Calculated properties

A surface Si atom (bonded to 3 Si, and to C of the adsorbate; 1.7 Å below the adsorbate-free surface's top heavy atom; one of 2 alike) beside reacted hexafluorobutadiene (turned into C4H4F6N2 (with H4N2 from the slab, on Si)) on Si(100)-(2×1), with one NH2 and one H on each dimer, and every NH2 on the same side of the row (coverage 0.85 per nm²) was studied in HSE06 ΔSCF on r2SCAN+rVV10 geometries (remark: its lab check passed, but had no case like this; other products may be lower), where its Si 2p3/2 core-level binding energy (CLBE, from the surface's pre-adsorption vacuum level, aligned to one measured peak) equals 103.85 eV and its Si 2p3/2 CLS relative to the substrate component equals 0.49 eV.

Within PBEsol ΔSCF on r2SCAN+rVV10 geometries, a Si atom (in H5O3Si2; bonded to 3 H and Si) of the adsorbed product of the step O-SiH2(SiH3)* + O3 → O-SiH(SiH3)(OOOH)* (earlier: Si3H8 binds at O-H and loses SiH3 as SiH4) on (101)-oriented α-cristobalite SiO₂ with a single-silanol surface concentration of 4.9 × 10¹⁴ cm⁻² (coverage 0.61 per nm²) (remark: its lab check passed, but had no case like this; the product may have lower forms) is found to have a Si 2p3/2 core-level binding energy (CLBE, from the surface's pre-adsorption vacuum level, aligned to one measured peak) of 105.98 eV and a Si 2p3/2 CLS relative to the substrate component of -2.42 eV.

Within r2SCAN ΔSCF on r2SCAN+rVV10 geometries, a surface Si atom (bonded to 3 N, and to S of the adsorbate; 1.7 Å below the adsorbate-free surface's top heavy atom) beside the adsorbed product of the step NH2* + H2S → SH* + NH3 on β-Si₃N₄ (101̄0) facet functionalized with NH₂ at 4.5/nm² and NH at 4.5/nm² (coverage 0.76 per nm²) (remark: its lab check passed, but had no case like this; the product may have lower forms) is found to have a Si 2p3/2 core-level binding energy (CLBE, from the surface's pre-adsorption vacuum level, aligned to one measured peak) of 105.79 eV, a Si 2p3/2 CLS relative to the substrate component of 0.22 eV, an initial-state term of ΔEB(Si 2p3/2) relative to the substrate line of 0.35 eV and a final-state contribution to the Si 2p3/2 core-level shift relative to the substrate peak of -0.13 eV.